compound  symmetry  case  method  remark  result
Mn5Si3  P63/mcm  using the Nb5Si3 cell parameters  GGA-PBEsol  doubtful: the average over energy may be far from the value at the Fermi level itself, and can even change the other way  DOS near E_F (about ±0.4 eV) 0.737 states/eV per atom
MoSiC2  P3m1  P3m1 site ordering, fraction of unlike pairs = 38%  GGA-PBEsol  -  DOS near E_F (about ±0.4 eV) 0.428 states/eV per atom
TaVO5  Cmmm  -  GGA-PBE  -  DOS near E_F (about ±0.4 eV) 0.164 states/eV per atom
Co3Ni5Si3Ge  Pm  +2.25% shear, axes [001] and [100]  GGA-PBEsol  -  DOS near E_F (about ±0.4 eV) 0.629 states/eV per atom; E(ε) − E(0) 1.082 meV/atom; σ_shear 1.465 GPa